First-principles data

rev-vdW-DF2 predicts that ScCp3 adsorbed on Sc/Si-terminated ScSi(010) (axes c < a < b) has a ΔZPE of adsorption of -0.06 eV, an adsorbate net charge from Bader charge analysis of -0.71 e, a Δφ on adsorption at 1.6 nm² per adsorbate of -0.01 eV and a highest harmonic vibrational frequency of the adsorbate of 3152 cm^-1. rev-vdW-DF2 predicts that CH3CH2CH3 adsorbed on Mo(321) has a ΔZPE of adsorption of 0 eV, an adsorbate net charge from Bader charge analysis of -0.05 e, a Δφ on adsorption at 1.11 nm² per adsorbate of -0.77 eV and a highest harmonic vibrational frequency of the adsorbate of 3004 cm^-1. rev-vdW-DF2 predicts that cod adsorbed on Pt(111) (cod: 1,5-cyclooctadiene) has a ΔZPE of adsorption of 0 eV, an adsorbate net charge from Bader charge analysis of 0.16 e, a Δφ on adsorption at 1.29 nm² per adsorbate of -1.17 eV and a highest harmonic vibrational frequency of the adsorbate of 2969 cm^-1. rev-vdW-DF2 predicts that SiCl<sub>3</sub>N(CH<sub>3</sub>)<sub>2</sub> adsorbed on C49 TiSi<sub>2</sub>(021) with Si termination (a < c < b setting) has a ΔZPE of adsorption of 0.02 eV, an adsorbate net charge from Bader charge analysis of -0.01 e, a Δφ on adsorption at 1.36 nm² per adsorbate of -0.33 eV and a highest harmonic vibrational frequency of the adsorbate of 3030 cm^-1. rev-vdW-DF2 gives IrCl(CO)<sub>3</sub>(ads) on IrSi(011) (b < a < c setting) with outermost Si layer (remark: some starts fell apart, so it may be short-lived) a ΔZPE of adsorption of -0.01 eV, an adsorbate net charge from Bader charge analysis of -1.12 e, a Δφ on adsorption at 1.57 nm² per adsorbate of 0.20 eV and a highest harmonic vibrational frequency of the adsorbate of 2035 cm^-1. rev-vdW-DF2 gives the Al/Rh-terminated RhAl(110) surface with adsorbed Al(N(CH<sub>3</sub>)<sub>2</sub>)2F a ΔZPE of adsorption of 0.05 eV, an adsorbate net charge from Bader charge analysis of -0.29 e, a Δφ on adsorption at 1.01 nm² per adsorbate of -0.55 eV and a highest harmonic vibrational frequency of the adsorbate of 2992 cm^-1. rev-vdW-DF2 predicts that HMe-amd adsorbed on Rh(111) (HMe-amd: N,N'-dimethylacetamidine) has a ΔZPE of adsorption of 0.05 eV, an adsorbate net charge from Bader charge analysis of -0.18 e, a Δφ on adsorption at 1.01 nm² per adsorbate of -1.41 eV and a highest harmonic vibrational frequency of the adsorbate of 3293 cm^-1. rev-vdW-DF2 gives SiH3Br adsorbed on Si-terminated TiSi(210) (axes b < c < a) a ΔZPE of adsorption of 0 eV, an adsorbate net charge from Bader charge analysis of -0.72 e, a Δφ on adsorption at 0.97 nm² per adsorbate of 0.17 eV and a highest harmonic vibrational frequency of the adsorbate of 2150 cm^-1.